crystal; space group; theory; remark; E_f [eV/atom]
TaNbW2; F-43m; r²SCAN+SOC; -; -0.1
GaInCo4Y4; C2, #5; DFT (PBEsol); -; -0.4
Ba2Sr2Ir2O9; P-3m1; DFT (r2SCAN); -; -2.1
Pd3RuSiGe3; Pm, #6; revTPSS; doubtful: it includes the strain energy of another functional's geometry; -0.5
Cd4At7Cl; P1; optPBE-vdW; doubtful: it includes the strain energy of another functional's geometry; -0.7
Al2GaIn2As5; Imm2, #44; DFT (r2SCAN); -; -0.5
SnHfLi4Na4O8; P-1, #2; DFT (PBEsol); doubtful: it relaxed to a cell whose proportions differ from the given one's by over 8%; -2.1
HfPt2Si2; I4/mmm; PET-MAD-S 1.6 (machine-learned potential); -; -0.7